* Mg₅OPb₂Sr in Cm, monoclinic: PBEsol calculated energy gap 0.00 eV